Q: What does harmonic transition-state theory on r2SCAN+rVV10//rev-vdW-DF2 give for the transformation of surface-bound Ta(CH3O)4(NH2) into surface-bound Ta(CH3OH)(CH3O)3(NH) on the nitrogen-terminated (10-11) face of epsilon-TaN (remark: the same calculation in rev-vdW-DF2 missed its lab check on barriers; a bond is so stretched that an adsorbate may be little more than its pieces)?
A: The log10 of the forward rate constant in s⁻¹ (200 °C) is -0.3, the log10 of the forward rate constant in s⁻¹ (300 °C) is 1.9 and the log10 of the forward rate constant in s⁻¹ (400 °C) is 3.5.

Q: What does r2SCAN+rVV10 give for polar orthorhombic ZrO2 (space group 29) with cation-site Zn at 3.12% and compensating O vacancies on 1.56% of the O sublattice (one Zr31ZnO63 quasi-random supercell as a single-domain (001) film, equibiaxial strain of +2%, Voigt axes set with 1 on the long axis and 3 on the polarization vector counted from the fluorite structure) (remark: not checked against measurements)?
A: The elastic constant C44 is 74 GPa, the elastic constant C55 is 62 GPa and the elastic constant C66 is 91 GPa.

Task: estimate the HSE06 result for N on P's site next to a vacancy of P in zinc-blende InP (space group F-43m) (in its lowest form at each charge) (remark: an unsure charge correction).
Answer: relaxation volume (charge +3, Fermi level at the valence band top) 3.3 Å³ and relaxation volume (charge +3, Fermi level at the conduction band bottom) 45.9 Å³

Q: What does RPBE on r2SCAN geometries give for Zr migration by the vacancy mechanism in Pd2Si (space group P-62m) (on Pd's site, paired with a vacancy of Pd) (remark: not checked against measurements; activation energies built on it missed their lab check)?
A: The migration barrier (within the (001) plane) is 1.28 eV, the upper bound on the migration barrier (in all three dimensions) is 1.82 eV and the top of the highest hop in which the guest moves (above the lowest guest-vacancy pair) is 1.28 eV.